Relaxed structures from a DFT study of these cases:
- an O vacancy with added 2 H near the interface of amorphous Al2O3 on β-Ga2O3(-201)
- an O vacancy near the interface of amorphous Al2O3 on β-Ga2O3(-201)

They can include metastable forms and reference structures, such as a clean host or a free molecule. Learned potentials proposed many of the starting structures, and made any amorphous part.

A periodic cell (Al48Ga60H2O161, charge +3, net moment 1 μB), relaxed in HSE06:
271
Lattice="10.5862 0 0 0.3246 10.5813 0 0 0 25.3893" pbc="T T T"
Al 0.465 9.94 0.018
Ga 5.977 8.686 0.113
Ga 3.684 6.659 0.191
Ga 9.883 2.262 0.341
Ga 7.838 0.146 0.416
Ga 1.691 4.239 0.419
O 3.372 4.862 0.827
O 5.448 6.95 0.784
O 7.601 9.088 1.048
O 0.987 2.685 1.092
O 6.216 4.015 1.147
O 0.4 5.521 1.074
O 4.766 9.947 1.109
O 9.596 0.471 1.184
O 3.884 1.907 1.234
O 8.399 6.138 1.164
O 6.652 1.428 1.267
O 2.628 7.676 1.292
O 10.488 8.493 1.321
O 1.849 10.428 1.321
O 8.838 3.381 1.435
Ga 6.464 5.886 1.989
Ga 4.343 3.757 2.058
Ga 3.221 9.273 2.13
Ga 2.078 1.6 2.214
Ga 1.043 7.174 2.207
Ga 8.697 8.028 2.169
Ga 5.074 0.792 2.386
Ga 7.267 2.907 2.449
Ga 9.386 4.948 2.457
Ga 10.847 10.109 2.618
O 4.953 5.301 3.113
O 2.776 3.199 3.171
O 7.131 7.356 3.154
O 3.318 0.381 3.293
O 5.509 2.525 3.326
O 9.905 6.714 3.261
O 7.675 4.637 3.355
O 4.276 8.2 3.448
O 1.499 8.821 3.388
O 0.626 1.079 3.495
O 2.064 6.043 3.458
O 9.261 9.451 3.467
O 6.435 10.268 3.527
O 8.302 1.79 3.607
O 10.515 3.954 3.595
Ga 3.796 6.486 3.905
Ga 1.665 4.352 4.035
Ga 5.994 8.535 3.971
Ga 7.785 0.119 4.104
Ga 9.993 2.278 4.093
Ga 3.22 0.497 5.125
Ga 9.789 6.86 5.106
Ga 5.396 2.645 5.164
Ga 7.572 4.758 5.183
Ga 1.433 8.909 5.196
O 4.892 0.971 5.738
O 7.07 3.093 5.785
O 9.262 5.217 5.755
O 3.696 6.582 5.849
O 0.852 7.287 5.806
O 3.065 9.44 5.813
O 1.502 4.463 5.932
O 5.892 8.707 5.892
O 10.849 10.116 5.945
O 7.697 0.272 5.972
O 2.103 1.666 6.013
O 9.863 2.384 5.974
O 4.248 3.811 5.977
O 6.448 5.946 5.98
O 8.665 8.019 5.995
Ga 0.497 1.126 6.846
Ga 9.247 9.602 6.847
Ga 4.881 5.362 6.928
Ga 1.941 6.169 6.893
Ga 4.174 8.32 6.87
Ga 6.256 10.493 6.936
Ga 8.107 2.034 7.026
Ga 2.702 3.233 6.97
Ga 10.289 4.146 6.952
Ga 7.08 7.476 6.954
O 9.395 0.7 7.935
O 6.565 1.433 8.029
O 0.902 2.89 7.968
O 8.753 3.559 8.043
O 3.109 5 7.985
O 0.366 5.681 8.033
O 5.309 7.132 7.973
O 2.639 7.675 7.96
O 7.48 9.252 7.959
O 4.703 9.886 8.001
O 5.896 4.33 8.242
O 3.7 2.181 8.262
O 8.108 6.455 8.268
O 1.415 0.061 8.369
O 10.29 8.668 8.378
Ga 3.214 0.497 8.774
Ga 5.402 2.645 8.771
Ga 7.591 4.772 8.788
Ga 9.799 6.887 8.804
Ga 1.556 8.802 8.753
Ga 10.06 0.007 9.475
Ga 7.203 9.458 9.746
Ga 0.703 3.192 9.752
Ga 2.946 5.199 9.832
Ga 5.128 7.296 9.818
O 2.394 3.534 10.399
O 4.615 5.651 10.445
O 6.81 7.784 10.406
O 0.145 1.485 10.49
O 1.034 9.336 10.528
O 8.905 9.967 10.504
O 5.803 0.056 10.616
O 5.254 2.826 10.649
O 3.923 8.466 10.63
O 3.06 0.638 10.657
O 10.15 4.294 10.651
O 7.439 4.929 10.672
O 1.807 6.436 10.67
O 9.675 7.06 10.696
H 10.184 1.808 11.265
H 8.595 10.512 11.287
Ga 3.475 2.466 11.628
Ga 4.635 9.997 11.644
Ga 6.361 1.618 11.735
Ga 5.644 4.593 11.7
Ga 0.255 5.781 11.692
Ga 7.835 6.716 11.671
Ga 1.432 0.25 11.777
Ga 8.594 3.84 11.808
Ga 2.534 7.798 11.804
Ga 10.128 8.657 11.838
O 1.951 1.849 12.627
O 9.736 2.505 12.646
O 4.094 3.973 12.645
O 10.676 10.324 12.608
O 7.598 0.407 12.672
O 4.697 1.192 12.723
O 6.315 6.114 12.674
O 8.5 8.211 12.676
O 2.843 9.556 12.72
O 6.904 3.357 12.779
O 1.288 4.701 12.849
O 9.111 5.466 12.786
O 5.674 8.922 12.83
O 0.745 7.569 12.851
O 3.503 6.807 13.03
Ga 9.213 0.91 13.434
Ga 0.794 3.039 13.407
Ga 2.958 5.122 13.521
Ga 5.192 7.285 13.532
Ga 7.335 9.38 13.463
Al 2.789 9.716 14.533
Al 4.635 1.226 14.554
Al 6.87 3.407 14.619
Al 9.124 5.539 14.635
Al 0.584 7.652 14.733
O 6.292 1.749 14.939
O 4.448 10.156 14.931
O 8.57 3.888 15.007
O 1.278 0.267 15.119
O 10.765 5.979 15.127
O 9.054 0.996 15.21
O 0.683 2.904 15.2
O 5.648 4.561 15.247
O 2.846 5.031 15.305
O 7.987 6.703 15.33
O 2.176 8.238 15.255
O 7.25 9.53 15.272
O 3.498 2.328 15.37
O 5.333 7.402 15.352
O 9.964 8.775 15.431
Al 1.816 1.718 16.022
Al 6.421 6.104 15.987
Al 7.251 0.72 16.171
Al 9.62 2.773 16.236
Al 4.038 3.901 16.164
Al 5.543 9.084 16.214
Al 10.455 10.372 16.241
Al 1.354 5.172 16.508
Al 8.437 8.305 16.473
O 5.603 0.18 17.039
O 7.912 2.35 16.976
O 0.082 1.407 17.121
Al 2.326 8.338 17.107
O 10.477 4.182 17.194
O 3.942 9.093 17.279
O 8.69 10.254 17.264
O 6.929 5.26 17.425
O 1.445 6.805 17.352
O 6.737 8.109 17.358
O 2.65 4.204 17.473
O 1.017 9.518 17.466
O 2.574 1.063 17.551
O 5.083 3.521 17.69
O 9.283 7.195 17.721
Al 4.068 0.182 17.939
Al 6.963 3.413 18.114
Al 1.048 0.481 18.32
Al 8.213 5.929 18.405
Al 0.29 7.395 18.723
Al 3.813 4.124 18.771
Al 7.782 0.5 18.898
Al 10.214 4.086 18.938
O 8.464 4.231 18.983
O 6.638 1.897 19.154
Al 6.621 8.251 19.151
O 10.677 5.734 19.568
O 2.127 7.93 19.553
O 4.372 0.45 19.673
O 4.172 5.576 19.678
O 7.478 6.789 19.747
O 4.921 8.343 19.722
O 7.548 9.603 19.743
O 0.471 2.848 19.848
O 9.156 0.667 19.911
O 10.31 8.576 19.933
O 1.172 0.173 19.972
O 3.484 2.928 20.015
Al 3.604 7.186 20.139
Al 5.222 2.064 20.285
Al 1.935 3.051 20.829
Al 1.24 9.106 20.844
Al 4.417 9.716 20.804
Al 10.531 1.26 20.936
Al 9.073 9.577 20.905
O 5.811 3.719 20.952
Al 5.028 5.299 21.349
Al 0.317 5.802 21.321
Al 7.984 6.478 21.425
O 1.657 4.642 21.666
O 4.088 6.86 21.814
O 2.915 9.406 21.758
O 9.238 5.22 21.85
O 8.661 8.01 21.934
O 10.606 10.221 21.936
O 5.425 1.469 21.971
O 1.558 1.812 21.962
O 0.928 7.306 21.983
O 6.402 6.233 22.093
O 5.535 9.319 22.097
O 9.493 2.193 22.249
O 8.152 10.518 22.341
Al 6.165 0.06 22.756
Al 5.608 3.13 22.753
O 4.287 4.395 22.756
Al 5.484 7.641 22.831
Al 8.891 3.719 22.91
Al 9.263 0.637 23.226
Al 2.649 4.749 23.16
O 7.191 3.689 23.484
Al 3.107 9.399 23.551
Al 1.735 1.711 23.681
Al 0.987 7.366 23.719
Al 8.63 8.297 23.675
O 6.922 7.97 23.992
O 3.051 0.521 24.096
O 2.059 3.4 24.146
O 2.193 6.119 24.213
O 9.875 7.042 24.235
O 4.267 8.148 24.194
O 1.532 8.943 24.264
O 0.237 1.024 24.371
O 5.266 2.415 24.4
O 9.746 4.137 24.425
O 9.415 9.726 24.42
O 6.195 10.496 24.51
O 8.261 1.673 24.689
Al 4.485 0.973 25.126
Al 6.816 2.87 25.124
Al 9.588 5.662 25.287

A periodic cell (Al48Ga60H2O161, charge +2), relaxed in HSE06:
271
Lattice="10.5862 0 0 0.3246 10.5813 0 0 0 25.3893" pbc="T T T"
Al 0.514 9.902 0.01
Ga 6.017 8.649 0.088
Ga 3.726 6.633 0.218
Ga 9.927 2.234 0.326
Ga 7.886 0.114 0.417
Ga 1.752 4.221 0.36
O 3.429 4.83 0.798
O 5.494 6.922 0.766
O 1.045 2.658 1.015
O 0.463 5.491 1.032
O 7.647 9.047 1.002
O 9.642 0.449 1.15
O 8.439 6.099 1.145
O 4.803 9.938 1.082
O 3.911 1.881 1.241
O 6.236 3.998 1.17
O 6.705 1.409 1.259
O 2.651 7.669 1.271
O 10.522 8.473 1.301
O 1.885 10.409 1.3
O 8.816 3.355 1.369
Ga 6.476 5.866 2.017
Ga 4.363 3.746 2.08
Ga 3.241 9.262 2.149
Ga 2.105 1.595 2.205
Ga 1.069 7.168 2.22
Ga 8.724 8.006 2.171
Ga 5.086 0.78 2.422
Ga 7.292 2.883 2.493
Ga 9.39 4.931 2.46
Ga 10.874 10.097 2.607
O 4.953 5.303 3.119
O 7.144 7.35 3.138
O 2.779 3.201 3.151
O 9.911 6.701 3.243
O 3.336 0.373 3.289
O 5.524 2.512 3.329
O 7.686 4.625 3.349
O 2.087 6.025 3.417
O 4.309 8.18 3.404
O 1.509 8.823 3.394
O 9.281 9.444 3.433
O 0.647 1.075 3.457
O 10.533 3.914 3.541
O 6.478 10.244 3.5
O 8.348 1.757 3.601
Ga 3.795 6.493 3.938
Ga 1.667 4.353 4.042
Ga 6.006 8.526 3.996
Ga 7.815 0.091 4.142
Ga 10.033 2.254 4.138
Ga 3.186 0.534 5.139
Ga 9.746 6.893 5.109
Ga 5.37 2.659 5.18
Ga 7.554 4.781 5.192
Ga 1.377 8.965 5.226
O 4.881 0.978 5.716
O 7.061 3.101 5.745
O 9.252 5.224 5.721
O 0.832 7.299 5.732
O 3.052 9.454 5.747
O 3.657 6.62 5.848
O 4.219 3.848 5.942
O 1.48 4.499 5.913
O 6.406 5.971 5.942
O 8.605 8.063 5.949
O 5.857 8.723 5.884
O 7.679 0.269 5.984
O 2.056 1.723 5.967
O 9.868 2.404 5.985
O 10.794 10.173 5.98
Ga 4.834 5.405 6.913
Ga 1.88 6.254 6.927
Ga 7.036 7.511 6.938
Ga 4.082 8.374 6.919
Ga 0.495 1.149 6.972
Ga 8.097 2.038 6.98
Ga 2.659 3.273 6.952
Ga 10.277 4.16 6.966
Ga 9.224 9.603 6.966
Ga 6.241 10.498 6.954
O 2.504 7.803 7.947
O 9.305 0.793 7.978
O 6.539 1.468 8.009
O 0.892 2.933 7.989
O 8.711 3.579 8.015
O 3.075 5.051 7.958
O 0.325 5.683 7.999
O 5.251 7.155 7.951
O 7.433 9.259 7.983
O 4.699 9.919 7.978
O 1.519 0.099 8.236
O 3.689 2.226 8.219
O 5.861 4.355 8.21
O 8.05 6.455 8.224
O 10.242 8.555 8.232
Ga 5.375 2.674 8.747
Ga 3.22 0.536 8.755
Ga 7.554 4.786 8.768
Ga 9.748 6.876 8.77
Ga 1.36 8.989 8.755
Ga 9.152 0.951 9.814
Ga 0.727 3.101 9.834
Ga 2.913 5.208 9.802
Ga 5.106 7.312 9.796
Ga 7.293 9.418 9.83
O 0.236 1.424 10.407
H 8.081 2.009 10.411
O 2.425 3.54 10.402
O 4.599 5.648 10.39
O 6.785 7.747 10.41
O 8.972 9.874 10.412
O 5.798 0.033 10.632
O 3.091 0.707 10.635
O 5.298 2.807 10.634
O 10.147 4.306 10.623
O 1.781 6.402 10.643
O 3.936 8.492 10.583
O 1.192 9.16 10.629
O 7.423 4.873 10.655
O 9.588 7.04 10.655
Ga 1.273 0.348 11.623
Ga 5.614 4.606 11.631
Ga 0.212 5.875 11.637
Ga 2.387 7.953 11.632
Ga 4.545 9.997 11.604
Ga 6.253 1.514 11.738
Ga 3.438 2.476 11.659
Ga 7.804 6.741 11.701
Ga 10.013 8.822 11.656
Ga 8.684 3.91 11.782
O 1.897 1.884 12.622
O 6.949 3.23 12.552
O 4.064 4.043 12.637
O 8.444 8.272 12.644
O 10.614 10.377 12.633
O 6.244 6.108 12.655
O 2.815 9.689 12.656
O 7.438 0.542 12.837
O 4.663 1.304 12.783
O 9.618 2.645 12.802
O 1.171 4.736 12.796
O 9.001 5.503 12.808
O 0.61 7.603 12.755
O 5.607 8.984 12.826
O 3.401 6.929 12.902
Ga 2.837 5.251 13.315
Ga 9.13 0.982 13.397
Ga 0.735 3.062 13.388
Ga 5.102 7.325 13.439
Ga 7.285 9.43 13.429
H 6.981 3.13 13.52
Al 2.738 9.844 14.427
Al 4.64 1.402 14.602
Al 0.475 7.734 14.565
Al 8.962 5.572 14.652
O 4.376 10.325 14.955
O 1.217 0.335 15.133
O 2.599 5.175 15.127
O 10.618 6.087 15.106
O 2.084 8.335 15.121
O 8.997 1.082 15.233
O 6.199 2.014 15.238
O 0.637 2.975 15.208
O 3.397 2.461 15.323
O 8.434 3.986 15.253
O 7.915 6.875 15.26
O 5.229 7.549 15.262
O 7.171 9.628 15.257
O 9.926 8.862 15.373
O 5.442 4.777 15.538
Al 3.809 4.135 15.876
Al 1.773 1.786 16.024
Al 6.359 6.402 16.075
Al 5.462 9.191 16.115
Al 7.203 0.759 16.183
Al 9.577 2.821 16.217
Al 10.472 10.441 16.157
Al 6.748 3.636 16.257
Al 1.211 5.309 16.362
Al 8.451 8.34 16.405
Al 2.272 8.391 16.924
O 5.569 0.143 17.11
O 0.053 1.452 17.134
O 7.885 2.429 17.172
O 10.525 4.25 17.214
O 7.144 5.28 17.216
O 3.877 9.098 17.234
O 8.65 10.231 17.235
O 1.463 6.849 17.301
O 6.668 7.997 17.286
O 2.913 4.288 17.393
O 0.986 9.537 17.432
O 2.546 1.096 17.548
O 9.318 7.226 17.694
Al 4.002 0.148 17.936
O 5.541 3.41 17.872
Al 1.01 0.484 18.316
Al 8.327 5.879 18.329
Al 4.088 4.057 18.662
Al 0.353 7.399 18.7
Al 7.871 0.292 18.895
Al 7.053 3.228 18.92
Al 10.322 4.072 18.944
O 8.563 4.225 19.101
Al 6.64 8.138 19.099
O 6.734 1.553 19.397
O 4.313 5.532 19.592
O 10.737 5.727 19.551
O 2.151 7.833 19.616
O 4.322 0.366 19.689
O 7.509 6.673 19.684
O 4.949 8.258 19.688
O 7.645 9.412 19.724
O 0.566 2.796 19.801
O 9.264 0.572 19.862
O 3.597 2.894 19.939
O 10.367 8.522 19.945
O 1.248 0.105 19.955
Al 3.645 7.08 20.103
Al 5.192 1.909 20.277
O 6.049 3.689 20.525
Al 2.04 3.011 20.766
Al 4.427 9.6 20.783
Al 10.616 1.188 20.927
Al 1.303 9.032 20.85
Al 9.142 9.491 20.92
Al 5.197 5.213 21.196
Al 0.402 5.77 21.303
Al 8.073 6.42 21.369
O 1.769 4.615 21.591
O 9.323 5.165 21.83
O 4.168 6.731 21.778
O 2.959 9.334 21.775
O 1.642 1.788 21.924
O 8.721 7.944 21.932
O 10.668 10.171 21.933
O 5.466 1.477 21.991
O 6.493 6.152 22.044
O 0.977 7.263 22.001
O 5.596 9.26 22.046
O 9.549 2.145 22.209
O 8.199 10.483 22.294
O 4.411 4.228 22.527
Al 6.214 0 22.729
Al 5.544 7.569 22.799
Al 5.662 3.018 22.888
Al 8.956 3.667 22.893
Al 2.795 4.728 23.066
Al 9.312 0.59 23.213
O 7.241 3.629 23.464
Al 3.155 9.362 23.564
Al 1.8 1.691 23.656
Al 1.055 7.308 23.733
Al 8.688 8.224 23.683
O 6.969 7.91 23.961
O 3.108 0.491 24.083
O 2.183 3.389 24.076
O 2.308 6.071 24.156
O 9.936 6.982 24.23
O 4.33 8.111 24.158
O 0.294 0.993 24.33
O 1.583 8.895 24.266
O 9.803 4.087 24.402
O 9.465 9.678 24.389
O 5.326 2.376 24.484
O 6.232 10.454 24.473
O 8.308 1.621 24.657
Al 4.526 0.901 25.17
Al 6.9 2.824 25.213
Al 9.637 5.607 25.29

A periodic cell (Al48Ga60H2O161, charge +2), relaxed in HSE06:
271
Lattice="10.5862 0 0 0.3246 10.5813 0 0 0 25.3893" pbc="T T T"
Al 0.505 9.902 0.01
Ga 6.013 8.658 0.102
Ga 3.724 6.636 0.223
Ga 9.92 2.236 0.325
Ga 7.878 0.123 0.415
Ga 1.743 4.224 0.367
O 3.424 4.834 0.785
O 5.492 6.927 0.764
O 1.038 2.657 1.009
O 0.458 5.496 1.029
O 7.646 9.055 1.002
O 9.635 0.454 1.143
O 8.436 6.109 1.139
O 4.799 9.943 1.078
O 6.698 1.42 1.242
O 3.911 1.89 1.225
O 6.23 4.005 1.155
O 2.645 7.678 1.264
O 10.52 8.482 1.293
O 1.88 10.415 1.292
O 8.813 3.368 1.355
Ga 6.477 5.873 2.015
Ga 4.363 3.754 2.072
Ga 3.237 9.27 2.147
Ga 2.102 1.601 2.2
Ga 1.067 7.18 2.22
Ga 8.723 8.017 2.171
Ga 5.081 0.79 2.414
Ga 7.288 2.894 2.478
Ga 9.389 4.944 2.457
Ga 10.872 10.107 2.604
O 2.775 3.213 3.133
O 4.95 5.312 3.109
O 7.142 7.361 3.133
O 9.911 6.716 3.235
O 3.332 0.384 3.281
O 5.52 2.522 3.315
O 7.681 4.638 3.334
O 0.643 1.087 3.445
O 2.089 6.034 3.408
O 4.309 8.187 3.396
O 1.51 8.833 3.387
O 9.278 9.458 3.423
O 10.534 3.925 3.527
O 6.476 10.255 3.488
O 8.347 1.768 3.58
Ga 3.795 6.502 3.937
Ga 1.668 4.362 4.036
Ga 6.004 8.538 3.992
Ga 7.812 0.105 4.134
Ga 10.029 2.266 4.126
Ga 3.187 0.547 5.133
Ga 9.746 6.915 5.103
Ga 5.368 2.676 5.17
Ga 7.551 4.801 5.181
Ga 1.382 8.977 5.223
O 4.883 0.993 5.702
O 7.062 3.117 5.723
O 9.254 5.242 5.699
O 0.835 7.312 5.724
O 3.058 9.466 5.74
O 3.656 6.634 5.843
O 2.053 1.741 5.943
O 4.213 3.866 5.92
O 1.482 4.513 5.904
O 6.403 5.992 5.926
O 8.603 8.094 5.926
O 5.854 8.742 5.877
O 7.678 0.294 5.972
O 9.867 2.422 5.969
O 10.796 10.193 5.957
Ga 2.659 3.286 6.939
Ga 4.833 5.419 6.904
Ga 1.885 6.267 6.926
Ga 7.034 7.54 6.921
Ga 4.086 8.39 6.923
Ga 0.496 1.166 6.952
Ga 8.094 2.063 6.972
Ga 10.277 4.177 6.95
Ga 9.225 9.63 6.951
Ga 6.242 10.525 6.951
O 5.253 7.165 7.949
O 2.507 7.818 7.939
O 9.314 0.812 7.957
O 6.535 1.494 7.999
O 0.891 2.945 7.974
O 8.705 3.612 7.983
O 3.082 5.062 7.957
O 0.325 5.699 7.982
O 7.437 9.294 7.975
O 4.704 9.937 7.976
O 1.523 0.115 8.217
O 3.683 2.235 8.193
O 5.859 4.364 8.186
O 8.059 6.494 8.177
O 10.249 8.582 8.208
Ga 7.548 4.828 8.723
Ga 9.753 6.903 8.738
Ga 1.365 9.008 8.74
Ga 3.22 0.552 8.75
Ga 5.362 2.691 8.751
Ga 9.18 0.961 9.796
Ga 0.741 3.098 9.82
Ga 2.96 5.201 9.81
Ga 5.127 7.299 9.802
Ga 7.296 9.472 9.825
H 8.145 2.05 10.345
O 0.265 1.419 10.402
O 2.424 3.547 10.403
O 4.637 5.638 10.422
O 6.792 7.797 10.395
O 8.991 9.89 10.402
O 3.098 0.701 10.63
O 5.209 2.803 10.615
O 10.146 4.279 10.611
O 7.461 4.999 10.583
O 1.809 6.387 10.648
O 9.623 7.056 10.619
O 3.967 8.495 10.591
O 1.215 9.16 10.613
O 5.84 0.09 10.67
Ga 1.303 0.346 11.614
Ga 3.459 2.49 11.646
Ga 0.213 5.849 11.596
Ga 7.811 6.736 11.626
Ga 2.409 7.953 11.614
Ga 10.031 8.817 11.626
Ga 4.585 10.019 11.596
Ga 8.633 3.872 11.704
Ga 5.684 4.551 11.683
Ga 6.289 1.602 11.803
O 6.992 3.254 12.407
O 1.914 1.885 12.624
O 8.466 8.252 12.627
O 10.642 10.364 12.626
O 4.068 4.047 12.67
O 9.021 5.504 12.741
O 6.279 6.114 12.661
O 0.626 7.608 12.733
O 2.837 9.692 12.654
O 4.674 1.309 12.8
O 9.611 2.66 12.842
O 1.16 4.739 12.804
O 5.617 8.993 12.839
O 7.451 0.533 12.876
O 3.403 6.939 12.913
Ga 2.832 5.258 13.295
Ga 9.152 0.965 13.371
Ga 0.745 3.056 13.386
Ga 5.119 7.32 13.41
Ga 7.308 9.412 13.412
H 8.266 3.477 14.28
Al 2.761 9.835 14.418
Al 8.981 5.678 14.526
Al 0.494 7.765 14.522
Al 4.64 1.405 14.6
O 4.388 10.322 14.981
O 1.228 0.311 15.14
O 8.533 3.976 15.071
O 2.544 5.18 15.126
O 10.601 6.126 15.073
O 2.096 8.327 15.11
O 9.028 1.077 15.225
O 0.652 2.956 15.226
O 7.911 6.875 15.23
O 5.241 7.517 15.246
O 3.381 2.45 15.32
O 7.189 9.601 15.261
O 6.144 1.99 15.364
O 9.932 8.858 15.358
O 5.384 4.735 15.647
Al 3.73 4.132 15.86
Al 1.796 1.758 16.023
Al 6.366 6.362 16.056
Al 5.475 9.153 16.104
Al 10.493 10.417 16.145
Al 7.223 0.729 16.177
Al 9.623 2.738 16.253
Al 1.135 5.324 16.317
Al 6.583 3.547 16.44
Al 8.451 8.334 16.387
Al 2.277 8.354 16.906
O 0.076 1.421 17.15
O 7.929 2.432 17.112
O 7.241 5.213 17.121
O 5.599 0.065 17.161
O 10.456 4.252 17.194
O 3.883 9.043 17.227
O 8.665 10.22 17.234
O 1.452 6.822 17.291
O 6.674 7.935 17.279
O 2.918 4.226 17.414
O 0.993 9.5 17.431
O 2.566 1.05 17.547
O 9.321 7.218 17.678
Al 4.009 0.081 17.932
O 5.601 3.433 18.033
Al 1.033 0.441 18.316
Al 8.337 5.861 18.3
Al 4.068 4.045 18.693
Al 0.352 7.4 18.691
Al 7.861 0.277 18.891
Al 10.322 4.068 18.943
Al 7.056 3.255 19.146
O 8.561 4.219 19.14
Al 6.638 8.115 19.088
O 6.734 1.549 19.435
O 10.737 5.72 19.539
O 4.316 5.506 19.626
O 2.147 7.813 19.613
O 4.306 0.325 19.687
O 7.503 6.64 19.663
O 4.947 8.234 19.684
O 7.639 9.394 19.713
O 0.574 2.795 19.79
O 9.253 0.567 19.857
O 10.36 8.513 19.942
O 1.242 0.086 19.96
O 3.606 2.873 19.966
Al 3.64 7.065 20.107
Al 5.152 1.839 20.288
O 6.074 3.673 20.683
Al 2.033 3.005 20.778
Al 4.421 9.566 20.793
Al 10.61 1.173 20.925
Al 1.293 9.012 20.863
Al 9.135 9.487 20.92
Al 5.178 5.231 21.251
Al 0.399 5.771 21.296
Al 8.069 6.419 21.361
O 1.765 4.614 21.591
O 9.321 5.167 21.82
O 4.162 6.743 21.787
O 2.953 9.32 21.779
O 1.63 1.778 21.924
O 8.71 7.943 21.928
O 10.657 10.162 21.929
O 5.438 1.445 21.993
O 6.492 6.169 22.049
O 0.97 7.267 21.995
O 5.599 9.248 22.045
O 9.543 2.145 22.195
O 8.191 10.485 22.285
O 4.394 4.238 22.556
Al 6.534 10.571 22.735
Al 5.68 3.024 22.835
Al 5.544 7.576 22.818
Al 8.961 3.667 22.893
Al 2.777 4.72 23.083
Al 9.302 0.592 23.213
O 7.248 3.637 23.457
Al 3.147 9.361 23.572
Al 1.792 1.686 23.66
Al 1.046 7.308 23.732
Al 8.682 8.222 23.684
O 6.965 7.916 23.969
O 3.104 0.491 24.079
O 2.165 3.382 24.079
O 2.292 6.073 24.153
O 9.928 6.98 24.222
O 4.323 8.112 24.161
O 0.285 0.989 24.323
O 1.573 8.896 24.261
O 5.331 2.377 24.445
O 9.811 4.092 24.393
O 9.457 9.678 24.382
O 6.228 10.452 24.474
O 8.306 1.624 24.644
Al 4.527 0.916 25.156
Al 6.889 2.834 25.194
Al 9.632 5.606 25.288
